r2SCAN gives a pair made of a F dopant on an O site and a K dopant on a Sn site in romarchite (SnO) (charge state 0) (remark: such values missed their lab check, which had only other elements) an initial-state shift in Sn 3d core-electron binding energy (ΔCEBE) from its perfect-crystal value, for a single atom 4.8 Å from the defect center of -0.23 eV.